First-principles data

MACE-MPA-0 (machine-learned potential) predicts that TiNi5 in Cmmm (uniaxially strained by -1% along [001]) has a minimum optical phonon frequency ω_min at the Γ point (imaginary modes negative) of 148.2 cm⁻¹.
PET-MAD-S 1.6 (machine-learned potential) gives Hf2NbAg in P4/mmm a minimum optical phonon frequency ω_min at the Γ point (imaginary modes negative) of 91.41 cm⁻¹.
DFT-HSE06 predicts that Li3AuCl4 in R3m has a minimum optical phonon frequency ω_min at the Γ point (imaginary modes negative) of -57.27 cm⁻¹.
DFT-PBEsol predicts that La2NiGa in P4/mmm has a minimum optical phonon frequency ω_min at the Γ point (imaginary modes negative) of 62.68 cm⁻¹.